Compound; Space group; Method; Electrons per atom (filled shells, Sc 3d); Band centre from the Fermi level (filled shells, Sc 3d) [eV]; Electrons per atom (filled shells, Ni 3d); Band centre from the Fermi level (filled shells, Ni 3d) [eV]; Electrons per atom (filled shells, Zn 3d); Band centre from the Fermi level (filled shells, Zn 3d) [eV]
ScNi3Zn9; C2/m; r²SCAN; 2.2; -1.89; 9.0; -1.89; 10; -7.54